DFT results

compound & space group & case & method & remark & result \\
\hline
pristine Cu(111) & - & (diethylamino)trimethylsilane adsorbed, supercell area 0.88 nm², p_gas = 10 Pa & transition-state theory on rev-vdW-DF2//r2SCAN+rVV10 & this method missed its lab check on desorption & lg θ_eq for molecular adsorption at 250 °C, with no reactions considered -7.3 \\
monoclinic gallium aluminum nitride (GaAl₇N₈) & Cm, no. 8 & N-site H (H_N), chemically ordered alloy, 4b position with a first shell of 3 Al and 1 Ga at a mean radius of 1.90 Å & r2SCAN with HSE06 band edges & a charge may not be stable; a further charge may be stable & lowest thermodynamically stable charge state -2 e \\
H-transfer step from adsorbed MoHI₃ to the Mo(110) surface, MoHI₃* → MoI₃* + H* & - & - & r2SCAN+rVV10//rev-vdW-DF2 & the same calculation in rev-vdW-DF2 missed its lab check & reaction barrier measured from the adsorbed reactant 0.30 eV \\
thermal ALD of MoSi2 on Si-terminated tetragonal MoSi2(112) from Mo((CH3)3CN)2(N(CH3)2)2, then Si2Cl6, then H2 & - & doses: 10 Pa for 2 s then 100 Pa for 10 s then 100 Pa for 10 s, with 5 s purges & a mean-field microkinetic model on r2SCAN+rVV10//rev-vdW-DF2 (worse than guessing on published processes) & this model missed its lab check; growth from the precursor alone may be false; the model has no sink for the precursor's carbon, so any that stays limits growth; some by-products' volatility is assumed; saturation is unsure, as dense layers rebuild the surface; no growth of MoSi2, with solid Si3N4 favoured; that may be false, as this functional puts deposition too far uphill & net Mo GPC at 100 °C 0.00 atoms/nm²; net Si GPC at 100 °C 0.00 atoms/nm² \\
alpha-Ti & P63/mmc & Au on Ti's site next to a vacancy of Ti, in the lowest form on its migration path & DFT (PBEsol) & - & on-site magnetic moment of the solute 0.0 μB; total magnetization change on defect formation 0.0 μB \\
amorphous InGaZnO4 (cooled at 3 K/ps) & - & Ga atom (bonded to 4 O; 2.67 Å from the defect) at an O vacancy (charge +2; the missing O was bonded to 1 In, 1 Ga and 2 Zn; nearest metals Zn at 2.2 Å, In at 2.5 Å, Ga at 2.7 Å, Zn at 3.0 Å and In at 3.5 Å) & DFT (r2SCAN) & not checked against measurements; a learned potential made the glass; includes a lasting rearrangement of the glass; without the cell's charged background, about 0.2 eV higher per unit of positive charge; with the core hole its sign may differ & initial-state ΔBE(Ga 1s) vs. the Ga mean in the defect-free film 0.33 eV; defect-induced initial-state shift in the Ga 1s binding energy of the same atom 0.45 eV \\
amorphous mixed oxide of indium, gallium and zinc in the atomic proportions 2:1:3 & - & O atom (bonded to 1 In, 1 Ga and 1 Zn; 2.94 Å from the defect) at an O vacancy holding one H (charge +1; as H on metal; the missing O was bonded to 1 In, 2 Ga and 1 Zn; nearest metals Ga at 1.8 Å, Zn at 2.0 Å, Ga at 2.3 Å, In at 2.6 Å and In at 3.3 Å) & DFT (r2SCAN) & not checked against measurements; a learned potential made the glass; without the cell's charged background, about 0.2 eV higher per unit of positive charge; with the core hole its sign may differ & initial-state ΔBE(O 1s) vs. the O mean in the defect-free film 0.07 eV; defect-induced initial-state shift in the O 1s binding energy of the same atom -0.12 eV \\
gas-phase reaction BCl(OiPr)2 → B(OiPr)2 + Cl & - & - & PBE0-D3(BJ) & not checked against measurements & bond dissociation enthalpy at 298 K 505.9 kJ/mol; entropy of reaction at 298 K and 1 bar 143 J/(mol K) \\
reaction Co(acac)2(g) + 2 SiH4(g) → CoSi2(s) + 3 C2H2(g) + 4 CO(g) + 8 H2(g) & - & acac: acetylacetonate & RPBE//rev-vdW-DF2 & this method missed its lab check, putting depositions too far uphill & E_elec(products) − E_elec(reactants) 10.17 eV; reaction free energy ΔG(T = 200 °C, p_i = 1 bar for each gas) 0.70 eV; reaction free energy ΔG(T = 300 °C, p_i = 1 bar for each gas) -0.96 eV; reaction free energy ΔG(T = 400 °C, p_i = 1 bar for each gas) -2.63 eV \\
O segregated to the coincidence interface between Mo(110) and N-terminated wurtzite AlN(0001̄) & - & solute on an Mo site 1.8 Å from the interface, one per 0.84 nm², 6:5 cell match, 19.5° rotation, AlN strain 1.4% and -0.6% & DFT (r2SCAN) & not checked against measurements; an idealized interface, with no sites tried inside the AlN; a lower, rearranged form isn't counted; the solute relaxes over 1 Å off that site & ΔE_seg from a bulk Mo interstitial site (negative = attractive) -2.02 eV \\
180° DW on (112̄0) in wurtzite-type Al₀.₅₈₃Sc₀.₄₁₇N & - & armchair inversion domain wall, one random 240-site supercell & r2SCAN+rVV10 & - & lattice parameter a of a single domain 3.317 Å; cell length c (monodomain) 4.935 Å \\
α-cristobalite SiO₂ (101) with a trimethylsiloxy grafting density of 2.4 nm⁻² and a surface OH density of 2.4 nm⁻² & - & surface C atom (bonded to 3 H, and to C of the adsorbate; 2.0 Å below the adsorbate-free surface's top heavy atom) beside reacted hexafluorobutadiene (turned into C5H3F6 (with CH3 from the slab, on Si)), at a coverage of 0.61/nm² & PBEsol ΔSCF on r2SCAN+rVV10 geometries & its lab check passed, but had no case like this; one of several forms of this termination; other products may be lower & C 1s XPS binding energy referred to the vacuum level of the surface before adsorption and calibrated to a single measured peak 289.58 eV \\
the aqueous cleavage of the Si-H bond of SiH(SiH3)2-H (a cluster model of silicon) by OH⁻ with N(CH3)4⁺ & - & 3 further explicit waters, etchant at 1 mol/L, its parts already together, associative path & ωB97M-V/C-PCM//B3LYP-D4 & this method missed its lab check; no saddle was found, so a constrained structure stands in for it & G(TS2) − G(separated reactants) for the Si–H bond-breaking step at 25 °C 59.4 kJ/mol \\
gaseous VCl3(NHMe) & - & name: trichloro(methylamido)vanadium & ωB97M-V//ωB97X-D3(BJ) & not checked against measurements; the double hybrid and the other functionals disagree & IE_v 9.04 eV \\
amorphous mixed oxide of indium, gallium and zinc in the atomic proportions 4:2:3 & - & O atom (bonded to 2 In, 1 Ga and 1 Zn; to 1 In, 1 Ga and 1 Zn without the defect; 2.44 Å from the defect) at interstitial H (charge -1; as H on metal; nearest metals In at 1.9 Å, Ga at 2.0 Å, Ga at 2.1 Å, Ga at 2.8 Å and Zn at 3.4 Å) & DFT (r2SCAN) & such values missed their lab check; a learned potential made the glass; usually not the lowest form at this charge & C_Q (e²qQ/h) of ¹⁷O 2.33 MHz; η (EFG) 0.66 \\
Fe on W's site in free-standing monolayer 2H-WSe2 & - & - & rev-vdW-DF2 & its spin or shape changed in this method; such values missed their lab check & (−/2−) charge transition level above the VBM 2.20 eV; (−/2−) charge transition level below the CBM -0.60 eV; absolute (-1/-2) transition level (vacuum level = 0) -3.12 eV \\
gas-phase EI fragmentation WO₂Cl + e⁻ → [WO₂]⁺ + Cl + 2e⁻ & - & - & B2GP-PLYP-D3(BJ)//ωB97X-D3(BJ) & not checked against measurements & thermochemical onset at 0 K 13.48 eV \\
amorphous Al2O3 with 7.2 OH per nm² & - & reaction [C4H12NSi]* + Mo(MeCp)(CO)2(NO) → [C4H12NSi]Mo(MeCp)(CO)(NO)* + CO (Mo(MeCp)(CO)2(NO) = dicarbonyl(methylcyclopentadienyl)(nitrosyl)molybdenum) at a full inhibitor layer of bis(dimethylamino)dimethylsilane (bound by SiMe2(NMe2)2 + H* → SiC4H12N* + C2H7N; 1.8 per nm²), less one molecule per cell,, 1.11 nm² cell & ωB97M-V//r2SCAN+rVV10 & not checked against measurements; one patch of a glass that a learned potential made; the slab has a lower form & final-state energy with products adsorbed, relative to reactants at infinite separation 0.00 eV; energy of the separated products relative to the separated reactants 0.22 eV \\
NH2 adsorbed on Si-terminated Mo3Si(110) & - & - & rev-vdW-DF2 & - & shortest interfacial N–Si bond, adsorbate N to surface Si 1.82 Å; shortest interfacial N–Mo bond, adsorbate N to surface Mo 2.31 Å; length of the N–H bond in the adsorbed state 1.02 Å \\
zinc-blende SiGe & F4̄3m, no. 216 & Si-site Ta (Ta_Si), chemically ordered alloy, total spin moment of 1 μ_B in the 0 charge state and 2 μ_B in the -1 charge state & hybrid DFT (HSE06) & such values missed their lab check & reorganization energy in charge state 0, from the optimized geometry of charge state -1 0.03 eV; HR factor, q = 0, starting at the q = -1 geometry 1.6; accepting-mode phonon energy ħΩ for charge state 0, along the 0/-1 configuration coordinate 19 meV; reorganization energy in charge state -1, from the optimized geometry of charge state 0 0.03 eV; HR factor, q = -1, starting at the q = 0 geometry 1.6; accepting-mode phonon energy ħΩ for charge state -1, along the 0/-1 configuration coordinate 19 meV \\
AuCu3-type YSn₃ & - & - & DFT (r2SCAN) & not checked against measurements & area fraction of open FS sheets 79 %; relative Fermi surface area of closed hole-like pockets 9 %; relative Fermi surface area of closed electron-like pockets 12 % \\
HfB2 & P6/mmm & Cu migration by the vacancy mechanism, on Hf's site, paired with a vacancy of Hf & DFT (r2SCAN) & - & Bader charge on Cu at the saddle point 0.16 e; transition-state copper magnetic moment 0.0 μB; transition-state relaxation volume 1.3 Å^3; closest Cu-B contact in the saddle-point configuration 2.15 Å; closest Cu-Hf contact in the saddle-point configuration 2.65 Å \\
Si(100)-(2×1), with one OH and one H on each dimer, and every OH on the same side of the row & - & surface O atom (bonded to H and Si, and to Ga of the adsorbate; donating an H bond to O; level with the adsorbate-free surface's top heavy atom) beside intact adsorbed GaEt3, coverage 0.85 per nm² & PBEsol ΔSCF on r2SCAN+rVV10 geometries & its lab check passed, but had no case like this & O 1s XPS binding energy referred to the vacuum level of the surface before adsorption and calibrated to a single measured peak 536.86 eV \\
amorphous mixed oxide of indium, gallium and zinc in the atomic proportions 2:1:1 & - & O atom (of a hydroxyl; neighbours Ga at 1.92 Å (which has 5 O), Zn at 2.03 Å (5 O), In at 2.35 Å (4 O); H at 0.975 Å; 0.98 Å from the defect) at interstitial H (charge -1; as a hydroxyl; nearest metals Ga at 2.4 Å, Zn at 2.6 Å, Ga at 2.6 Å, Ga at 2.6 Å and In at 2.9 Å) & DFT (r2SCAN) & such values missed their lab check; a learned potential made the glass; the structure isn't a minimum in HSE06; metals trap two of the electrons, and in HSE06 such forms are almost never as stable as charge +1; includes a lasting rearrangement of the glass & C_Q (e²qQ/h) of ¹⁷O -5.98 MHz; η (EFG) 0.43 \\
Al-doped HfO₂/SiO₂ gate stack on Si(001) & - & O atom (bonded to 2 Si at 1.59 to 1.66 Å with an angle of 150°; 3.3 Å from the defect's centre; 1.0 Å into the amorphous SiO2 from the Si/SiO2 interface at the channel's upper face) at a Si dangling bond (backed by three Si) (charge -1; 0.3 Å into the Si from the Si/SiO2 interface at the channel's upper face) in a stack & HSE06 ΔSCF & atoms' shifts narrowly missed their lab check; one small model of the interface & O 1s BE shift vs. the same atom without the defect -0.54 eV \\
hydroxylated monoclinic ZrO₂(1̄11) surface (4.5 bridging OH/nm²) & - & surface Zr atom (bonded to 6 O, and to O of the adsorbate; 1.5 Å below the adsorbate-free surface's top heavy atom) beside the adsorbed product of the step (O)2Zr(C5H5)(NMe2)* + H2O → (O)2Zr(C5H5)(OH)* + HNMe2 (earlier: ZrCp(NMe2)3 binds at O-H and loses NMe2 as HNMe2, then the grafted group loses NMe2 as HNMe2 to another O-H), at a coverage of 0.75/nm² & HSE06 ΔSCF on r2SCAN+rVV10 geometries & its lab check passed, but had no case like this; the product may have lower forms; less sure for a transition metal in a compound & binding energy offset of the zirconium 3d5/2 photoemission peak from the substrate's own peak 0.05 eV \\
amorphous Ga₂O₃ (a-Ga₂O₃) & - & O atom (of those within 4 Å) whose 1s level changes most at an O vacancy holding two H (charge 0) & LAK on r2SCAN geometries & such values missed their lab check; a learned potential made the glass & site-averaged magnitude of C_Q for ¹⁷O (4 sites) 5.40 MHz; lower end of the range of ¹⁷O C_Q magnitudes across 4 sites 4.88 MHz; ¹⁷O C_Q magnitude (max of 4 sites) 6.13 MHz; SD (1σ) of abs(C_Q) for ¹⁷O over 4 sites 0.55 MHz \\
ZrO₂ in the tetragonal P42/nmc phase with 12.5% gadolinium and 12.5% tantalum substitution on the cation sublattice & - & stress-free, Zr₂₄Gd₄Ta₄O₆₄ SQS supercell, one configuration & r2SCAN+rVV10 & not checked against measurements & B_VRH 197 GPa; G_H 63 GPa \\
amorphous mixed oxide of indium, gallium and zinc in the atomic proportions 1:3:2 & - & Zn atom (bonded to 3 O; 3.74 Å from the defect) at interstitial H (charge +1; as a hydroxyl; nearest metals Ga at 2.4 Å, Zn at 2.6 Å, In at 2.6 Å, Ga at 2.7 Å and Zn at 2.9 Å) & HSE06 on r2SCAN geometries & such values missed their lab check; a learned potential made the glass & zinc-67 quadrupolar coupling C_Q 52.4 MHz \\
the gas-phase ion-pair formation e⁻ + SeHMe → SeH⁻ + CH3⁺ + e⁻ & - & - & CCSD(T)//ωB97X-D3(BJ) & not checked against measurements & thermochemical onset at 0 K 10.31 eV \\
an O vacancy near the interface of amorphous Al2O3 on amorphous InGa3Zn2O8 & - & 2.3 Å into the amorphous InGa3Zn2O8 from interface 2, total charge 0, reaction: the O vacancy + H2 → 2 H on its cations & hybrid DFT (HSE06) & one path at one site in one model; not checked against measurements & final-state energy relative to the isolated neutral site and gas-phase H₂ 0.05 eV \\
cyclo[C(CHCH₂)CHCHCHCH]* + O* → cyclo[C(CHCH)CHCHCHCH]* + OH* on Rh(111) & - & - & harmonic transition-state theory on rev-vdW-DF2 & this method missed its lab check on barriers & log10(k_f/s⁻¹) at 200 °C, per site at unit coverages -0.8; log10(k_f/s⁻¹) at 300 °C, per site at unit coverages 1.7; log10(k_f/s⁻¹) at 400 °C, per site at unit coverages 3.4; log10 of the reverse rate coefficient in s⁻¹ per surface site at 300 °C, for unit coverages of the reacting species 3.4 \\